Relaxed structures from a DFT study of an O vacancy near the interface of Hf0.5Zr0.5O2/SiO2 on Si(001)

They can include metastable forms and reference structures, such as a clean host or a free molecule. Learned potentials proposed many of the starting structures, and made any amorphous part.

A periodic cell (H4Hf17O129Si122Zr16, charge +2), relaxed in r2SCAN:
288
Lattice="10.8885 0 0 0 10.8885 0 1.0861 -0.355 38.0228" pbc="T T T"
O 2.837 2.721 0.1
O 8.306 8.104 0.163
Si 4.013 3.845 0.306
Si 9.445 9.264 0.28
Si 1.584 1.718 0.421
Si 1.985 7.039 0.402
Si 4.08 9.369 0.397
Si 7.194 6.966 0.507
Si 7.496 1.793 0.579
Si 9.162 3.57 0.597
Si 0.223 8.141 1.55
Si 2.814 0.035 1.6
Si 8.463 0.013 1.718
Si 5.655 2.769 1.653
Si 3.011 5.453 1.732
Si 5.612 8.189 1.728
Si 0.086 2.758 1.839
Si 8.297 5.376 1.794
Si 4.249 1.366 2.965
Si 9.765 6.787 2.995
Si 1.513 9.528 2.993
Si 7.007 9.565 3.037
Si 1.535 4.149 3.066
Si 4.328 6.801 3.124
Si 9.766 1.293 3.187
Si 6.908 4.098 3.151
Si 5.604 0.019 4.372
Si 2.904 2.727 4.36
Si 8.326 2.701 4.431
Si 0.191 5.484 4.433
Si 2.892 8.184 4.377
Si 8.378 8.159 4.354
Si 5.626 5.46 4.525
Si 0.237 10.832 4.483
Si 1.584 1.368 5.774
Si 6.952 1.358 5.766
Si 4.224 4.072 5.78
Si 9.708 4.09 5.763
Si 1.543 6.842 5.768
Si 7.036 6.833 5.79
Si 4.26 9.54 5.751
Si 9.707 9.492 5.774
Si 2.925 0.015 7.144
Si 8.333 -0.01 7.088
Si 5.601 2.722 7.121
Si 11.078 2.725 7.111
Si 8.367 5.449 7.148
Si 2.883 5.462 7.109
Si 5.637 8.186 7.117
Si 11.062 8.155 7.144
Si 9.688 1.355 8.442
Si 4.278 1.376 8.516
Si 1.536 4.111 8.47
Si 6.967 4.079 8.467
Si 4.265 6.801 8.457
Si 9.714 6.809 8.524
Si 1.536 9.529 8.473
Si 6.998 9.545 8.481
Si 5.664 0.017 9.847
Si 11.022 -0.018 9.801
Si 8.316 2.699 9.808
Si 2.912 2.78 9.831
Si 5.614 5.441 9.826
Si 2.916 8.17 9.811
Si 11.072 5.437 9.859
Si 8.336 8.186 9.861
Si 1.503 1.381 11.069
Si 4.289 4.107 11.245
Si 9.651 4.068 11.15
Si 1.558 6.822 11.182
Si 6.948 6.813 11.184
Si 4.311 9.517 11.154
Si 9.674 9.556 11.247
Si 7.004 1.359 11.251
Si 2.928 0.067 12.355
Si 10.984 2.648 12.439
Si 8.31 5.45 12.507
Si 11.082 8.181 12.533
Si 5.659 2.727 12.616
Si 2.934 5.517 12.571
Si 5.626 8.163 12.594
Si 8.3 -0.013 12.684
Si 1.487 4.047 13.658
Si 1.628 9.608 13.719
Si 9.694 6.808 13.848
Si 4.259 1.293 13.857
Si 9.7 1.356 13.997
Si 7.003 4.125 13.978
Si 4.216 6.901 14.04
Si 6.945 9.488 14.083
Si 2.61 2.506 14.958
Si 10.925 5.221 15.019
Si 0.527 0.206 15.127
Si 3.255 8.778 15.181
Si 5.061 10.404 15.199
Si 8.681 3.06 15.267
Si 5.844 5.739 15.264
Si 8.178 7.848 15.326
O 1.554 1.405 15.563
O 9.846 4.148 15.702
O 7.022 6.771 15.751
H 0.841 5.898 16.066
O 3.116 3.324 16.28
O 11.18 10.275 16.544
H 5.34 -0.047 16.599
O 8.075 2.517 16.695
O 5.189 5.25 16.683
O 2.487 8.672 16.674
O 8.909 8.158 16.788
Si 1.26 9.37 17.479
Si 2.602 3.329 17.797
O 1.102 3.987 17.899
O 10.015 5.96 17.895
Si 9.758 7.551 18.006
Si 7.951 2.958 18.239
Si 5.256 4.718 18.18
O 11.204 8.242 18.17
O 2.581 1.83 18.371
O 6.622 3.882 18.428
O 3.821 4.064 18.593
Si 10.642 4.613 18.562
O 9.365 3.63 18.726
O 1.865 10.223 18.717
O 7.702 1.666 19.153
O 5.327 5.931 19.288
Si 2.006 0.777 19.417
O 8.928 7.831 19.428
O 11.436 1.376 19.894
O 6.759 10.231 19.947
O 11.22 5.092 20.024
Si 7.652 0.645 20.379
O 9.196 0.104 20.644
O 2.965 0.627 20.719
Si 5.176 5.734 20.867
Si 9.084 7.869 21.013
Si 10.504 0.924 21.129
Hf 6.096 8.893 21.174
O 3.679 6.128 21.436
O 5.342 4.24 21.455
O 6.238 6.778 21.497
Zr 11.215 6.136 21.605
O 10.512 8.325 21.581
O 7.104 1.297 21.748
O 9.133 6.325 21.698
O 7.946 8.515 21.94
O 11.515 -0.018 22.04
O 4.17 8.628 21.979
O 10.075 2.079 22.175
O 1.725 7.574 22.153
Si 3.274 7.351 22.4
Hf 2.667 0.836 22.641
O 3.291 2.874 22.57
O 6.036 10.048 22.663
Si 4.656 3.717 22.822
O 0.677 4.992 23.134
Zr 7.685 6.648 23.328
Zr 11.464 9.219 23.271
Hf 6.464 0.929 23.607
O 5.733 2.838 23.642
O 2.407 9.844 23.63
O 1.394 1.927 23.743
O 4.33 0.576 23.802
O 6.443 5.19 23.834
O 3.927 4.759 23.898
Hf 10.28 1.785 24.117
O 8.843 4.84 24.145
O 3.474 7.299 24.052
O 6.013 7.707 24.142
Zr 4.591 9.351 24.066
Hf 2.032 3.826 24.201
O 8.268 1.917 24.265
O 10.541 -0.199 24.638
O 11.444 7.667 24.653
O 8.812 7.376 24.845
Zr 7.36 3.645 24.97
Zr 10.43 5.749 25.027
Hf 5.107 6.138 25.081
O 6.235 10.204 25.054
O 10.994 3.395 25.325
O 1.552 5.472 25.581
O 6.335 1.717 25.776
O 2.766 2.934 25.875
Hf 2.152 7.402 25.986
O 3.653 9.021 25.993
O 5.556 4.265 26.067
O 6.741 6.353 26.443
Zr 4.639 2.509 26.469
O 3.807 6.3 26.605
O 8.629 9.739 26.591
O 1.497 0.829 26.782
O 9.818 6.025 26.848
Hf 10.484 10.519 26.766
Hf 8.314 7.608 26.869
O 1.146 9.124 26.904
Zr 6.752 10.615 26.884
O 9.974 1.574 26.961
O 7.948 3.726 26.952
Hf 0.97 2.786 27.218
Zr 2.903 10.403 27.211
O 4.638 0.603 27.406
O 6.527 8.766 27.717
Zr 6.544 4.905 27.976
O 1.82 6.981 28.069
O 7.359 1.081 28.308
O 5.095 3.25 28.326
O 2.426 3.773 28.3
O 10.437 3.936 28.301
O 9.809 7.931 28.297
Hf 8.881 2.527 28.416
Zr 3.228 5.648 28.555
O 7.966 6.154 28.694
O 10.599 10.432 28.849
Hf 9.903 5.849 28.976
O 5.164 6.303 28.971
Zr 11.562 8.532 29.084
O 2.689 9.674 29.065
O 1.014 1.89 29.326
Zr 5.764 1.679 29.507
O 7.355 3.463 29.524
Hf 5.811 8.216 29.528
O 5.479 10.44 29.828
O 3.784 1.463 29.968
O 11.12 6.889 30.236
O 9.33 1.913 30.309
Hf 2.417 2.971 30.26
O 2.893 5.084 30.417
O 7.4 8.116 30.527
Zr 10.89 0.538 30.652
Hf 3.639 10.338 30.68
O 9.569 4.698 30.847
O 4.416 8.445 30.979
O 11.636 9.369 30.981
O 5.86 2.537 31.384
Zr 7.971 3.296 31.54
O 1.987 0.842 31.651
O 1.063 3.65 31.681
O 3.512 3.365 32.133
Si 10.619 4.485 32.057
Si 7.737 8.375 32.089
O 7.071 4.981 32.156
O 9.184 7.775 32.338
Hf 11.173 7.855 32.29
O 9.922 0.174 32.377
O 2.411 7.222 32.358
O 7.539 9.944 32.375
Zr 2.541 5.182 32.589
O 7.808 1.691 32.666
Si 4.827 2.604 32.651
O 11.271 5.786 32.73
O 3.205 9.835 32.771
O 6.496 7.618 32.915
Si 8.442 0.255 33.022
O 4.267 1.1 32.956
O 4.729 5.953 33.045
Si 2.739 0.482 33.082
O 9.771 3.582 33.137
Hf 4.067 7.949 33.108
Si 6.379 5.952 33.221
O 5.43 3.336 33.959
O 11.182 8.749 34.033
O 1.902 0.783 34.38
O 2.451 5.207 34.524
O 8.254 0.079 34.628
O 7.19 5.816 34.612
Si 9.981 3.438 34.827
O 3.405 7.613 34.922
O 11.508 2.885 35.13
O 8.763 2.519 35.304
O 9.646 4.924 35.338
O 9.244 7.474 35.315
O 3.474 2.532 35.378
Si 1.945 1.95 35.536
Si 5.1 2.801 35.498
Si 10.733 8.156 35.473
O 6.185 1.569 35.593
Si 8.491 6.061 35.581
Si 2.423 6.456 35.571
Si 7.798 1.249 35.658
O 11.8 6.98 35.782
O 5.427 3.819 36.712
O 10.805 9.235 36.696
O 1.856 1.251 36.98
O 2.833 5.877 37.014
O 8.158 0.79 37.14
O 7.869 5.98 37.065
H 5.805 9.579 37.197
H 10.707 3.622 37.273
O 4.082 7.876 37.938

A periodic cell (H4Hf17O129Si122Zr16), relaxed in r2SCAN:
288
Lattice="10.8885 0 0 0 10.8885 0 1.0861 -0.355 38.0228" pbc="T T T"
O 2.879 2.726 0.137
O 8.349 8.106 0.195
Si 4.055 3.857 0.283
Si 9.485 9.269 0.26
Si 1.618 1.729 0.42
Si 2.035 7.053 0.38
Si 4.138 9.387 0.413
Si 7.23 6.966 0.502
Si 7.538 1.8 0.571
Si 9.215 3.579 0.6
Si 0.276 8.157 1.54
Si 2.863 0.053 1.611
Si 8.518 0.024 1.714
Si 5.705 2.79 1.651
Si 3.063 5.467 1.72
Si 5.668 8.2 1.743
Si 8.348 5.385 1.798
Si 0.135 2.77 1.854
Si 4.309 1.381 2.973
Si 9.825 6.798 2.996
Si 1.569 9.534 2.999
Si 7.072 9.576 3.046
Si 1.598 4.161 3.071
Si 4.381 6.806 3.128
Si 9.822 1.297 3.193
Si 6.966 4.106 3.16
Si 5.672 0.034 4.383
Si 2.97 2.745 4.375
Si 8.392 2.709 4.441
Si 0.257 5.497 4.441
Si 2.954 8.194 4.387
Si 8.446 8.173 4.368
Si 5.689 5.474 4.535
Si 0.3 10.844 4.493
Si 1.652 1.379 5.789
Si 7.027 1.366 5.784
Si 4.296 4.087 5.802
Si 9.779 4.096 5.775
Si 1.614 6.85 5.785
Si 7.104 6.843 5.806
Si 4.331 9.548 5.763
Si 9.78 9.504 5.795
Si 8.411 0.002 7.118
Si 0.264 2.737 7.135
Si 5.686 2.739 7.138
Si 2.96 5.48 7.138
Si 5.711 8.2 7.14
Si 3.001 0.027 7.16
Si 8.442 5.458 7.163
Si 0.253 8.167 7.163
Si 4.369 1.388 8.524
Si 9.768 1.369 8.479
Si 1.615 4.122 8.498
Si 7.05 4.092 8.498
Si 4.347 6.817 8.496
Si 9.796 6.814 8.539
Si 1.622 9.536 8.498
Si 7.08 9.552 8.513
Si 11.113 -0.013 9.829
Si 3.019 2.796 9.841
Si 5.749 0.037 9.873
Si 8.4 2.72 9.853
Si 5.705 5.457 9.868
Si 11.153 5.455 9.89
Si 3.006 8.193 9.859
Si 8.421 8.178 9.887
Si 1.628 1.385 11.068
Si 9.736 4.098 11.2
Si 1.646 6.832 11.222
Si 7.046 6.816 11.242
Si 4.41 9.548 11.203
Si 7.081 1.376 11.291
Si 4.382 4.117 11.286
Si 9.766 9.541 11.268
Si 3.03 0.101 12.412
Si 11.13 2.67 12.415
Si 3.032 5.534 12.613
Si 8.393 5.457 12.605
Si 5.736 8.194 12.639
Si 11.174 8.184 12.586
Si 8.389 -0.027 12.685
Si 5.747 2.748 12.682
Si 1.592 4.053 13.7
Si 1.738 9.615 13.756
Si 4.34 1.332 13.946
Si 9.864 1.328 13.896
Si 9.797 6.827 13.941
Si 7.083 4.116 14.09
Si 4.319 6.933 14.069
Si 7.063 9.505 14.15
Si 2.678 2.54 15.072
Si 11.007 5.188 15.07
Si 0.621 0.201 15.156
Si 8.831 2.934 15.205
Si 3.349 8.798 15.24
Si 5.919 5.794 15.348
Si 5.163 10.422 15.25
Si 8.309 7.884 15.453
O 1.624 1.41 15.614
O 9.934 4.073 15.69
O 7.14 6.795 15.766
H 0.925 5.812 16.143
O 3.083 3.373 16.41
O 8.385 2.08 16.537
O 11.247 10.277 16.561
H 5.444 -0.037 16.651
O 2.564 8.716 16.713
O 5.181 5.502 16.772
O 8.974 8.179 16.936
O 6.443 3.402 17.457
Si 1.339 9.414 17.541
Si 7.862 2.743 17.924
O 10.08 5.985 17.937
Si 2.637 3.44 17.964
O 1.102 4.039 18.09
Si 5.436 4.543 18.05
Si 9.845 7.571 18.171
O 11.291 8.29 18.229
O 9.171 3.593 18.449
O 2.681 1.961 18.594
O 3.928 4.215 18.619
Si 10.5 4.551 18.58
O 1.976 10.328 18.716
O 7.396 1.729 19.073
O 6.387 5.1 19.226
Si 2.061 0.83 19.547
O 9.084 7.813 19.609
O 11.448 1.353 19.917
O 6.608 10.249 19.96
O 10.672 4.793 20.169
Si 7.495 0.68 20.287
O 9.098 0.374 20.41
O 5.548 7.125 20.421
Si 6.237 5.642 20.765
O 2.918 0.629 20.897
Si 10.357 1.121 21.062
Hf 5.731 8.918 21.124
Si 9.039 7.987 21.212
O 5.177 4.504 21.414
O 7.068 1.27 21.722
O 3.015 5.848 21.754
O 7.513 8.292 21.85
O 9.993 2.51 21.906
Zr 9.941 4.579 21.922
O 9.958 9.066 21.884
O 9.319 6.583 22.035
O 3.992 8.369 22.105
O 2.861 3.193 22.209
Si 3.802 4.499 22.204
O 1.391 7.828 22.158
O 10.988 0.357 22.347
Si 2.841 7.277 22.462
O 5.117 10.496 22.609
Hf 3.184 1.046 22.811
O 11.407 4.891 23.161
Zr 11.426 9.303 23.219
Zr 7.512 6.561 23.294
O 2.443 10.057 23.408
Hf 6.491 0.871 23.581
O 4.873 2.054 23.694
O 1.591 1.849 23.779
O 3.803 4.684 23.881
O 8.884 4.817 23.887
O 6.459 4.962 23.907
Hf 10.419 1.588 23.987
O 5.789 7.517 23.98
O 8.393 1.956 24.057
O 3.18 7.251 24.125
Zr 4.353 9.225 24.138
Hf 1.894 3.819 24.26
O 10.579 -0.211 24.805
Zr 10.376 6.01 24.846
O 8.659 7.379 24.819
O 11.385 7.827 24.758
O 6.257 10.099 24.853
O 3.737 0.342 25.15
Zr 7.509 3.577 25.073
Hf 5.011 5.92 25.05
O 10.964 3.129 25.294
O 6.563 1.642 25.611
O 1.348 5.476 25.557
Zr 4.532 2.209 25.863
O 2.69 3.035 25.982
O 5.574 4.022 25.996
Hf 2.107 7.329 26.062
O 3.682 8.765 26.093
O 6.649 6.282 26.397
O 3.728 6.036 26.57
O 8.606 9.718 26.571
O 9.713 5.958 26.694
Hf 8.254 7.559 26.84
Zr 6.8 10.613 26.772
O 1.435 0.796 26.917
O 1.224 9.125 26.936
Hf 10.496 10.449 26.858
O 7.971 3.726 26.981
Zr 2.995 10.459 26.98
O 9.912 1.481 27.107
Hf 0.885 2.731 27.219
O 4.711 0.824 27.443
O 6.484 8.783 27.627
Zr 6.45 4.891 27.954
O 1.87 6.884 28.127
O 9.915 7.888 28.125
O 7.28 1.082 28.241
O 10.352 3.911 28.287
O 2.202 3.755 28.405
Hf 8.844 2.481 28.476
O 4.876 3.571 28.466
Zr 3.303 5.475 28.564
O 7.965 6.156 28.632
Hf 9.893 5.842 28.867
O 5.171 6.367 28.933
O 10.561 10.328 28.94
O 2.734 9.69 28.963
Zr 11.664 8.495 29.064
Zr 5.596 1.819 29.287
O 0.881 1.85 29.438
O 7.261 3.434 29.485
Hf 5.751 8.301 29.468
O 5.392 10.437 29.755
O 3.702 1.465 29.973
O 11.038 6.906 30.218
Hf 2.333 2.932 30.289
O 9.224 1.86 30.369
O 2.899 5.06 30.465
O 7.354 8.178 30.47
Hf 3.578 10.328 30.606
Zr 10.858 0.473 30.684
O 9.509 4.663 30.823
O 4.383 8.432 30.971
O 11.754 9.342 30.984
O 5.809 2.49 31.339
Zr 7.883 3.229 31.506
O 1.944 0.839 31.698
O 1.015 3.663 31.722
Si 10.546 4.486 32.042
Si 7.686 8.395 32.036
O 3.46 3.328 32.177
O 7.054 4.944 32.168
Hf 11.14 7.84 32.239
O 2.371 7.188 32.346
O 9.148 7.837 32.303
O 9.857 0.104 32.405
O 7.443 9.946 32.399
Si 4.804 2.571 32.619
Zr 2.487 5.152 32.569
O 7.763 1.691 32.745
O 11.195 5.791 32.725
O 3.19 9.813 32.779
O 6.478 7.593 32.868
Si 8.377 0.233 33.036
O 4.256 1.084 33.003
Hf 4.039 7.932 33.039
Si 2.737 0.452 33.088
O 4.715 5.932 33.062
O 9.739 3.572 33.153
Si 6.362 5.939 33.204
O 5.426 3.303 33.938
O 11.191 8.705 34.02
O 1.921 0.757 34.413
O 2.416 5.202 34.531
O 7.183 5.83 34.609
O 8.224 0.047 34.656
Si 9.972 3.424 34.813
O 3.395 7.623 34.902
O 11.499 2.866 35.149
O 8.778 2.495 35.344
O 9.255 7.46 35.334
O 3.474 2.541 35.418
O 9.633 4.9 35.366
Si 1.949 1.943 35.532
Si 5.102 2.797 35.471
Si 2.433 6.464 35.546
Si 10.749 8.138 35.457
O 6.185 1.569 35.632
Si 8.487 6.052 35.568
Si 7.796 1.235 35.664
O 11.814 6.982 35.842
O 5.441 3.821 36.696
O 10.81 9.237 36.682
O 1.872 1.265 37.003
O 2.884 5.901 37.002
O 7.88 5.989 37.073
O 8.16 0.783 37.161
H 5.874 9.601 37.224
H 10.787 3.649 37.294
O 4.144 7.894 37.957

A periodic cell (H4Hf17O129Si122Zr16, charge +2), relaxed in HSE06:
288
Lattice="10.8885 0 0 0 10.8885 0 1.0861 -0.355 38.0228" pbc="T T T"
O 2.826 2.702 0.125
O 8.288 8.095 0.192
Si 4 3.824 0.32
Si 9.434 9.242 0.303
Si 1.574 1.702 0.436
Si 1.969 7.023 0.411
Si 4.058 9.357 0.418
Si 7.18 6.953 0.519
Si 7.48 1.778 0.597
Si 9.139 3.551 0.625
Si 2.793 0.022 1.62
Si 0.205 8.118 1.567
Si 8.443 -0.007 1.729
Si 5.635 2.749 1.668
Si 2.991 5.433 1.739
Si 5.591 8.171 1.737
Si 8.274 5.362 1.811
Si 0.068 2.738 1.85
Si 4.226 1.352 2.979
Si 9.742 6.769 3.008
Si 1.489 9.512 3.003
Si 6.984 9.548 3.045
Si 1.513 4.134 3.073
Si 4.305 6.784 3.13
Si 9.744 1.275 3.193
Si 6.882 4.084 3.16
Si 5.58 0.002 4.377
Si 2.879 2.713 4.367
Si 8.302 2.686 4.43
Si 0.167 5.465 4.439
Si 8.353 8.142 4.36
Si 2.868 8.168 4.378
Si 5.599 5.444 4.531
Si 0.21 10.814 4.489
Si 6.925 1.345 5.765
Si 1.555 1.353 5.776
Si 4.195 4.06 5.785
Si 9.679 4.072 5.763
Si 1.517 6.829 5.767
Si 7.007 6.818 5.792
Si 4.232 9.524 5.751
Si 9.68 9.477 5.778
Si 2.895 -0.002 7.141
Si 8.304 -0.022 7.084
Si 5.573 2.708 7.117
Si 11.045 2.707 7.109
Si 8.336 5.431 7.145
Si 2.852 5.45 7.107
Si 11.036 8.14 7.141
Si 5.606 8.171 7.114
Si 9.654 1.341 8.44
Si 4.245 1.365 8.505
Si 1.498 4.1 8.46
Si 6.935 4.064 8.465
Si 4.231 6.79 8.454
Si 9.683 6.794 8.514
Si 1.507 9.514 8.47
Si 6.966 9.535 8.47
Si 5.63 0.007 9.832
Si 10.99 -0.035 9.793
Si 8.282 2.683 9.807
Si 2.873 2.769 9.811
Si 5.578 5.427 9.815
Si 11.033 5.421 9.849
Si 2.884 8.158 9.812
Si 8.304 8.174 9.84
Si 1.467 1.374 11.051
Si 9.614 4.059 11.145
Si 4.281 9.515 11.143
Si 6.962 1.344 11.244
Si 4.242 4.095 11.226
Si 1.516 6.805 11.171
Si 6.914 6.808 11.157
Si 9.638 9.537 11.231
Si 2.894 0.068 12.334
Si 10.951 2.636 12.425
Si 8.264 5.448 12.486
Si 11.038 8.159 12.52
Si 5.605 2.717 12.594
Si 2.888 5.499 12.557
Si 5.604 8.16 12.569
Si 8.262 -0.039 12.664
Si 1.449 4.027 13.663
Si 1.588 9.602 13.679
Si 4.214 1.29 13.849
Si 9.65 6.787 13.842
Si 6.931 4.136 13.939
Si 9.654 1.338 13.962
Si 4.175 6.908 13.988
Si 6.927 9.461 14.077
Si 2.556 2.481 14.973
Si 10.856 5.179 15.009
Si 0.477 0.181 15.092
Si 3.231 8.784 15.124
Si 8.593 3.041 15.197
Si 5.769 5.752 15.244
Si 5.038 10.392 15.158
Si 8.146 7.809 15.346
O 1.498 1.372 15.547
O 9.76 4.108 15.665
O 6.965 6.751 15.736
H 0.749 5.832 16.085
O 3.022 3.268 16.325
O 11.134 10.23 16.493
H 5.301 -0.076 16.566
O 7.905 2.494 16.588
O 2.489 8.689 16.622
O 5.042 5.324 16.652
O 8.877 8.061 16.816
Si 1.236 9.336 17.418
Si 2.533 3.307 17.847
O 1.036 3.955 17.986
O 10 5.893 17.959
Si 9.773 7.489 18.023
Si 7.776 2.961 18.118
Si 5.146 4.794 18.149
O 11.225 8.168 18.07
O 6.547 4 18.323
O 2.53 1.83 18.478
O 9.226 3.52 18.613
O 3.757 4.075 18.592
Si 10.523 4.505 18.593
O 1.803 10.206 18.663
O 7.394 1.716 19.048
O 5.204 5.982 19.282
Si 1.922 0.714 19.433
O 9.022 7.802 19.459
O 11.351 1.282 19.925
O 6.63 10.278 19.918
O 10.845 4.744 20.174
Si 7.42 0.755 20.319
O 8.988 0.389 20.646
O 2.81 0.519 20.772
Si 5.073 5.802 20.867
Si 9.228 7.909 21.038
Si 10.336 1.079 21.135
Hf 6.066 8.907 21.158
O 5.364 4.326 21.458
O 3.607 6.18 21.477
O 6.175 6.81 21.478
O 10.38 8.815 21.599
O 6.858 1.413 21.677
O 9.196 6.41 21.789
O 7.917 8.474 21.849
Zr 10.148 4.548 21.929
O 10.033 2.481 21.999
O 4.161 8.648 22.009
O 1.627 7.754 22.228
O 11.072 0.305 22.383
Si 3.144 7.418 22.4
O 3.394 2.919 22.58
Hf 2.739 0.924 22.672
O 6.069 10.052 22.675
Si 4.738 3.77 22.83
O 0.708 4.935 23.136
Zr 11.48 9.174 23.205
Zr 7.643 6.806 23.273
Hf 6.483 0.947 23.595
O 1.43 2.072 23.634
O 5.833 2.911 23.647
O 2.409 10 23.57
O 4.394 0.649 23.812
O 4.02 4.798 23.916
O 9.03 4.754 23.874
O 6.595 5.255 23.906
Zr 4.571 9.391 24.038
Hf 10.4 1.634 24.084
O 8.382 1.912 24.147
O 3.454 7.349 24.067
O 6.004 7.755 24.137
Hf 2.106 3.895 24.24
O 11.441 7.754 24.74
O 10.624 -0.203 24.809
O 8.803 7.332 24.823
Zr 7.457 3.63 24.948
Zr 10.481 5.862 24.946
Hf 5.15 6.167 25.089
O 6.219 10.23 25.066
O 11.07 3.255 25.353
O 1.545 5.514 25.541
O 6.454 1.755 25.716
O 2.854 2.928 25.868
O 5.647 4.277 26.049
Hf 2.193 7.449 25.996
O 3.657 9.076 25.977
Zr 4.728 2.521 26.422
O 6.74 6.403 26.482
O 3.827 6.294 26.593
O 8.657 9.716 26.605
O 9.844 6.002 26.769
Hf 10.523 10.481 26.848
O 1.556 0.821 26.85
O 8.001 3.745 26.914
Hf 8.356 7.593 26.879
Zr 6.798 10.611 26.871
O 1.23 9.137 26.991
O 10.013 1.529 27.068
Hf 0.982 2.761 27.226
Zr 2.961 10.422 27.26
O 4.707 0.638 27.365
O 6.552 8.8 27.736
Zr 6.584 4.917 27.951
O 1.876 6.967 28.088
O 9.912 7.909 28.243
O 7.358 1.103 28.288
O 5.128 3.266 28.281
O 2.425 3.784 28.305
O 10.457 3.933 28.298
Hf 8.9 2.533 28.436
Zr 3.27 5.632 28.551
O 8.035 6.152 28.652
Hf 9.967 5.847 28.941
O 10.638 10.389 28.928
O 5.204 6.303 28.961
Zr 11.635 8.521 29.123
O 2.757 9.668 29.098
O 1.022 1.89 29.379
Zr 5.774 1.694 29.483
O 7.366 3.477 29.516
Hf 5.829 8.229 29.535
O 5.505 10.47 29.832
O 3.803 1.476 29.947
O 11.143 6.892 30.236
O 9.339 1.906 30.313
Hf 2.435 2.982 30.261
O 2.926 5.093 30.408
O 7.421 8.117 30.523
Zr 10.92 0.527 30.679
Hf 3.688 10.361 30.715
O 9.603 4.688 30.844
O 4.467 8.471 31.006
O 11.691 9.359 31.01
O 5.887 2.526 31.373
Zr 7.998 3.291 31.532
O 2.016 0.826 31.669
O 1.104 3.671 31.696
O 3.547 3.38 32.117
Si 10.647 4.49 32.06
Si 7.765 8.378 32.083
O 7.103 4.96 32.173
O 9.214 7.792 32.327
Hf 11.2 7.856 32.311
O 9.936 0.169 32.379
O 2.449 7.218 32.367
O 7.558 9.944 32.374
Si 4.851 2.606 32.639
Zr 2.57 5.188 32.585
O 7.841 1.698 32.658
O 11.302 5.791 32.726
O 3.247 9.836 32.802
O 4.282 1.103 32.935
O 6.538 7.608 32.912
Si 8.456 0.257 33.021
O 4.768 5.958 33.048
Si 2.763 0.475 33.099
O 9.807 3.586 33.143
Hf 4.102 7.945 33.124
Si 6.415 5.947 33.224
O 5.432 3.322 33.962
O 11.19 8.743 34.054
O 1.921 0.78 34.389
O 2.481 5.216 34.511
O 8.259 0.08 34.623
O 7.212 5.816 34.618
Si 10.003 3.43 34.833
O 3.438 7.607 34.934
O 11.526 2.878 35.149
O 8.789 2.503 35.297
O 9.269 7.453 35.333
O 3.487 2.512 35.39
O 9.654 4.907 35.354
Si 5.109 2.786 35.501
Si 10.751 8.142 35.49
O 6.203 1.567 35.588
Si 1.958 1.939 35.55
Si 8.506 6.049 35.596
Si 2.451 6.453 35.57
Si 7.814 1.247 35.658
O 11.83 6.975 35.779
O 5.424 3.789 36.729
O 10.811 9.207 36.723
O 1.862 1.236 36.989
O 2.841 5.87 37.016
O 8.161 0.799 37.144
O 7.875 5.971 37.072
H 5.779 9.568 37.218
H 10.671 3.594 37.294
O 4.055 7.871 37.966
